Task: estimate the r2SCAN+rVV10 result for the 155Gd Mössbauer resonance in YGdO₂Br₂ [P4mm].
Answer: isomer shift against a source in SmPd3 (Gd) 0.51 mm/s, quadrupole coupling (Gd) 6.00 mm/s, field gradient Vzz (Gd) 13.6 ×10²¹ V/m² and field gradient's asymmetry (Gd) 0.00

Q: What does r2SCAN+rVV10 give for the 155Gd Mössbauer resonance in GdFe(CN)₆·4H₂O [Cmcm]?
A: The isomer shift against a source in SmPd3 (Gd) is 0.55 mm/s, the quadrupole coupling (Gd) is 3.42 mm/s, the field gradient Vzz (Gd) is 7.76 ×10²¹ V/m² and the field gradient's asymmetry (Gd) is 0.84.

Task: estimate the r2SCAN result for the 155Gd Mössbauer resonance in GaCdGd [P6̄2m].
Answer: isomer shift against a source in SmPd3 (Gd) 0.46 mm/s and field gradient's asymmetry (Gd) 0.78

Q: What does r2SCAN+rVV10 give for the 155Gd Mössbauer resonance in GdTeCl [P4/nmm]?
A: The isomer shift against a source in SmPd3 (Gd) is 0.66 mm/s, the quadrupole coupling (Gd) is -1.38 mm/s, the field gradient Vzz (Gd) is -3.14 ×10²¹ V/m² and the field gradient's asymmetry (Gd) is 0.01.

Q: What does r2SCAN+rVV10 give for the 155Gd Mössbauer resonance in C₁₄H₁₁GdN₂O₁₁ [P1̄]?
A: The isomer shift against a source in SmPd3 (Gd) is 0.59 mm/s, the quadrupole coupling (Gd) is 2.91 mm/s, the field gradient Vzz (Gd) is 6.60 ×10²¹ V/m² and the field gradient's asymmetry (Gd) is 0.40.

Task: estimate the r2SCAN+rVV10 result for the 155Gd Mössbauer resonance in GdSb₂ [Cmce].
Answer: isomer shift against a source in SmPd3 (Gd) 0.61 mm/s, quadrupole coupling (Gd) 1.97 mm/s, field gradient Vzz (Gd) 4.48 ×10²¹ V/m² and field gradient's asymmetry (Gd) 0.59

Task: estimate the r2SCAN result for the 155Gd Mössbauer resonance in CuGdEuS₃ [Cmcm].
Answer: isomer shift against a source in SmPd3 (Gd) 0.55 mm/s, quadrupole coupling (Gd) 1.41 mm/s, field gradient Vzz (Gd) 3.20 ×10²¹ V/m² and field gradient's asymmetry (Gd) 0.56

Q: What does r2SCAN give for the 155Gd Mössbauer resonance in GdLaCs₂O₄ [P3̄m1]?
A: The isomer shift against a source in SmPd3 (Gd) is 0.55 mm/s, the quadrupole coupling (Gd) is 10.80 mm/s, the field gradient Vzz (Gd) is 24.5 ×10²¹ V/m² and the field gradient's asymmetry (Gd) is 0.00.

Task: estimate the r2SCAN result for the 155Gd Mössbauer spectrum of Gd3Mg3TlIn2 [P-62m].
Answer: isomer shift against a source in SmPd3 (Gd) 0.45 mm/s

Task: estimate the r2SCAN+rVV10 result for the 155Gd Mössbauer resonance in GdTl₉Se₆ [I4/m].
Answer: isomer shift against a source in SmPd3 (Gd) 0.51 mm/s, quadrupole coupling (Gd) -3.04 mm/s, field gradient Vzz (Gd) -6.91 ×10²¹ V/m² and field gradient's asymmetry (Gd) 0.00

Task: estimate the r2SCAN result for the 155Gd Mössbauer spectrum of LiGd2Ru [Fm-3m].
Answer: isomer shift against a source in SmPd3 (Gd) -0.02 mm/s and quadrupole coupling (Gd) 0.00 mm/s

Q: What does r2SCAN give for the 155Gd Mössbauer resonance in IrGdSi [Pnma]?
A: The isomer shift against a source in SmPd3 (Gd) is 0.35 mm/s, the quadrupole coupling (Gd) is 3.01 mm/s, the field gradient Vzz (Gd) is 6.85 ×10²¹ V/m² and the field gradient's asymmetry (Gd) is 0.90.

Q: What does r2SCAN give for the 155Gd Mössbauer resonance in ZnRhGd [Pnma]?
A: The isomer shift against a source in SmPd3 (Gd) is 0.16 mm/s, the quadrupole coupling (Gd) is 2.45 mm/s, the field gradient Vzz (Gd) is 5.57 ×10²¹ V/m² and the field gradient's asymmetry (Gd) is 0.21.

Q: What does r2SCAN give for the 155Gd Mössbauer resonance in Ru₂NpGd [P4/mmm]?
A: The isomer shift against a source in SmPd3 (Gd) is 0.05 mm/s, the quadrupole coupling (Gd) is -1.67 mm/s, the field gradient Vzz (Gd) is -3.80 ×10²¹ V/m² and the field gradient's asymmetry (Gd) is 0.00.

Q: What does r2SCAN give for the 155Gd Mössbauer resonance in GdLi₃Sb₂ [P3̄m1]?
A: The isomer shift against a source in SmPd3 (Gd) is 0.58 mm/s, the quadrupole coupling (Gd) is -0.95 mm/s, the field gradient Vzz (Gd) is -2.16 ×10²¹ V/m² and the field gradient's asymmetry (Gd) is 0.03.

Q: What does r2SCAN+rVV10 give for the 155Gd Mössbauer resonance in C₉H₁₄GdN₃O₁₀ [P1̄]?
A: The isomer shift against a source in SmPd3 (Gd) is 0.58 mm/s, the quadrupole coupling (Gd) is -2.39 mm/s, the field gradient Vzz (Gd) is -5.44 ×10²¹ V/m² and the field gradient's asymmetry (Gd) is 0.47.

Task: estimate the r2SCAN result for the 155Gd Mössbauer spectrum of LaGdCu2O2Te2 [P4mm].
Answer: isomer shift against a source in SmPd3 (Gd) 0.57 mm/s, quadrupole coupling (Gd) 8.43 mm/s, field gradient Vzz (Gd) 19.2 ×10²¹ V/m² and field gradient's asymmetry (Gd) 0.00

Q: What does r2SCAN+rVV10 give for the 155Gd Mössbauer resonance in GdRb₅O₄ [Pmmn]?
A: The isomer shift against a source in SmPd3 (Gd) is 0.34 mm/s, the quadrupole coupling (Gd) is 4.36 mm/s, the field gradient Vzz (Gd) is 9.91 ×10²¹ V/m² and the field gradient's asymmetry (Gd) is 0.37.

Q: What does r2SCAN give for the 155Gd Mössbauer spectrum of Ba2GdPuO6 [Fm-3m]?
A: The isomer shift against a source in SmPd3 (Gd) is 0.42 mm/s and the quadrupole coupling (Gd) is 0.00 mm/s.

Q: What does r2SCAN give for the 155Gd Mössbauer spectrum of BaGd2PtO5 [P4/mbm]?
A: The isomer shift against a source in SmPd3 (Gd) is 0.56 mm/s, the quadrupole coupling (Gd) is 4.70 mm/s, the field gradient Vzz (Gd) is 10.7 ×10²¹ V/m² and the field gradient's asymmetry (Gd) is 0.00.

Q: What does r2SCAN give for the 155Gd Mössbauer resonance in Np₃GdK₄O₁₂ [C2/m]?
A: The isomer shift against a source in SmPd3 (Gd) is 0.50 mm/s, the quadrupole coupling (Gd) is 1.08 mm/s, the field gradient Vzz (Gd) is 2.45 ×10²¹ V/m² and the field gradient's asymmetry (Gd) is 0.45.

Task: estimate the r2SCAN+rVV10 result for the 155Gd Mössbauer resonance in GdKS₂ [R3̄m].
Answer: isomer shift against a source in SmPd3 (Gd) 0.51 mm/s, quadrupole coupling (Gd) 2.01 mm/s, field gradient Vzz (Gd) 4.58 ×10²¹ V/m² and field gradient's asymmetry (Gd) 0.01

Q: What does r2SCAN give for the 155Gd Mössbauer resonance in Ga₂InMg₃Gd₃ [P6̄2m]?
A: The isomer shift against a source in SmPd3 (Gd) is 0.41 mm/s, the quadrupole coupling (Gd) is 5.46 mm/s, the field gradient Vzz (Gd) is 12.4 ×10²¹ V/m² and the field gradient's asymmetry (Gd) is 0.97.

Q: What does r2SCAN+rVV10 give for the 155Gd Mössbauer spectrum of GdCCl [C2/m]?
A: The isomer shift against a source in SmPd3 (Gd) is 0.59 mm/s, the quadrupole coupling (Gd) is -5.37 mm/s, the field gradient Vzz (Gd) is -12.2 ×10²¹ V/m² and the field gradient's asymmetry (Gd) is 0.27.

Task: estimate the r2SCAN result for the 155Gd Mössbauer resonance in rhombohedral Fe₁₇Gd₂ [R3̄m].
Answer: isomer shift against a source in SmPd3 (Gd) 0.24 mm/s, quadrupole coupling (Gd) 2.71 mm/s, field gradient Vzz (Gd) 6.15 ×10²¹ V/m² and field gradient's asymmetry (Gd) 0.00

Q: What does r2SCAN give for the 155Gd Mössbauer resonance in Cu₂LuGdGe₂ [P3m1]?
A: The isomer shift against a source in SmPd3 (Gd) is 0.51 mm/s, the quadrupole coupling (Gd) is -1.09 mm/s, the field gradient Vzz (Gd) is -2.48 ×10²¹ V/m² and the field gradient's asymmetry (Gd) is 0.00.

Q: What does r2SCAN give for the 155Gd Mössbauer resonance in B1 GdN?
A: The isomer shift against a source in SmPd3 (Gd) is 0.43 mm/s and the quadrupole coupling (Gd) is 0.00 mm/s.

Q: What does r2SCAN give for the 155Gd Mössbauer resonance in FeGdTeO₆ [P3̄1c]?
A: The isomer shift against a source in SmPd3 (Gd) is 0.55 mm/s, the quadrupole coupling (Gd) is -2.70 mm/s, the field gradient Vzz (Gd) is -6.12 ×10²¹ V/m² and the field gradient's asymmetry (Gd) is 0.00.

Task: estimate the r2SCAN result for the 155Gd Mössbauer resonance in CuGdS₂ [P2₁/c].
Answer: isomer shift against a source in SmPd3 (Gd) 0.59 mm/s, quadrupole coupling (Gd) -4.44 mm/s, field gradient Vzz (Gd) -10.1 ×10²¹ V/m² and field gradient's asymmetry (Gd) 0.36

Task: estimate the r2SCAN+rVV10 result for the 155Gd Mössbauer resonance in Gd₂PbI₂ [P3̄m1].
Answer: isomer shift against a source in SmPd3 (Gd) 0.57 mm/s, quadrupole coupling (Gd) 0.27 mm/s, field gradient Vzz (Gd) 0.62 ×10²¹ V/m² and field gradient's asymmetry (Gd) 0.00

Q: What does r2SCAN give for the 155Gd Mössbauer resonance in Cd₂YbGd [Fm3̄m]?
A: The isomer shift against a source in SmPd3 (Gd) is 0.30 mm/s, the quadrupole coupling (Gd) is 0.37 mm/s, the field gradient Vzz (Gd) is 0.84 ×10²¹ V/m² and the field gradient's asymmetry (Gd) is 0.00.

Task: estimate the r2SCAN result for the 155Gd Mössbauer resonance in Fe₂GdBaO₅ [Pmma].
Answer: isomer shift against a source in SmPd3 (Gd) 0.57 mm/s, quadrupole coupling (Gd) 1.70 mm/s, field gradient Vzz (Gd) 3.86 ×10²¹ V/m² and field gradient's asymmetry (Gd) 0.80